Calculated properties

When a (11-20)-oriented KCrOsO6 surface (#149) (5.1 Å film) is calculated with HSE06 (remark: not the ground state), the net magnetization is 0.11 μB per atom.